Calculated properties

crystal  space group  case  functional  remark  result
BaSrAg$_2$O$_8$  P1, triclinic  lattice fixed to that of BaSrCu$_2$O$_8$  r2SCAN  doubtful  direction-averaged hole mass m$_h$ (harmonic mean) 3.082 m_0
B2 PdCu  -  -  SCAN  -  ⟨v$_F$⟩ 3.166 10⁵ m/s
Ba$_3$Ta$_2$CrO$_9$  P$\bar{3}$m1, trigonal  uniaxial [0001] strain of +2%  PBEsol+SOC  -  net magnetization 0.1 Bohr magnetons per atom
Mg2Cu  P4/mmm  -  PET-OMat-S (machine-learned potential)  -  E − E(P$\bar{3}$m1) -78.74 meV atom⁻¹
TiMoSi$_6$C$_8$  R3m, rhombohedral  under 20 GPa  r2SCAN  -  volume per atom 10 Å^3/atom
Pb$_2$ZnS$_2$Se  Cmc2$_1$, orthorhombic  lattice fixed to that of Cd$_2$ZnS$_2$Se  r2SCAN  -  mean NN distance 2.572 Å; average Pb-site bond length (4 nearest neighbors) 2.917 Å
Sr3IrO6  Fm-3m  on the lattice of Ba3IrO6  HSE06  -  calculated VBM–CBM gap 1.5 eV
AgVO3  C2/m  on the lattice of AgTaO3  r2SCAN  -  E$_{onset}$ (α = 10 μm⁻¹) 2.505 eV; real part of the complex refractive index at 589 nm 2.955; imaginary refractive index (589 nm) 0.154; real part of the complex refractive index at 193 nm 1.908
Cd$_2$As$_3$I  C2/c, monoclinic  (010) biaxial strain, ε = +1%  r2SCAN  -  direction-averaged hole mass m$_h$ (harmonic mean) 0.575 m_0; E$_{strain}$ 0.946 meV atom⁻¹; avg. in-plane stress (+ = tension) 0.666 GPa
BaIrSiO$_6$  P312, trigonal  sheared by +4.5% between the [0001] and [11$\bar{2}$0] axes  rev-vdW-DF2  -  DOS within ~0.2 eV of E$_F$ 0.649 states/eV per atom; spin polarisation in the vicinity of the Fermi level 27.41 %; maximum local spin moment 0.786 μB
GeH$_8$  I$\bar{4}$m2, tetragonal  under 1 GPa  HSE06+D3  doubtful: two programs disagree under rev-vdW-DF2  volume per atom 10 Å^3/atom
Pt$_2$Cu$_7$  P$\bar{3}$1m, trigonal  -  SevenNet-l3i5 (machine-learned potential)  -  minimum optical phonon frequency ω$_{min}$ at the Γ point (imaginary modes negative) 75.43 cm⁻¹